{"formula": "TaNbZn2", "sg": "No. 99", "xc": "r2SCAN", "density [g/cm³]": 10.10, "mean distance to the nearest neighbour [Å]": 2.758, "mean distance from Ta to its 10 nearest neighbours [Å]": 2.809, "mean distance from Nb to its 10 nearest neighbours [Å]": 2.811}
{"formula": "PdIn(001)", "sg": "No. 198", "case": "film thickness 10.4 Å", "xc": "HSE06", "work function [eV]": 4.30}
{"formula": "BaMnP2S8", "sg": "P-3", "case": "(10-10) surface, 10.0 Å film", "xc": "PBEsol", "electron affinity [eV]": 5.18}
{"formula": "TaMoSe3Te", "case": "Ga(Mo) center (next to 3 Se and 3 Te) in a sheet, 1-in-6 replacement", "xc": "r2SCAN", "remark": "doubtful", "work function [eV]": 5.17}
{"formula": "NaBH3", "sg": "No. 2", "xc": "PBEsol", "lowest optical phonon at the zone centre (negative if imaginary) [cm⁻¹]": 82.38}
{"formula": "LaIr2GeSi(100)", "sg": "No. 107", "case": "film thickness 4.1 Å", "xc": "PBEsol", "remark": "doubtful", "work function [eV]": 4.15}
{"formula": "TiAg2Al9", "sg": "No. 123", "case": "neutral V(Al) center (site 1 of 4), 48-atom supercell", "xc": "r2SCAN", "density of states within about 0.4 eV of the Fermi level [states/eV per atom]": 0.376}
{"formula": "Rh3PtGa2", "sg": "No. 10", "case": "neutral O(i) center, 24 atoms per supercell, pure elements as reference", "xc": "SCAN", "remark": "doubtful: it includes the strain energy of another functional's geometry", "defect formation energy [eV]": 0.51}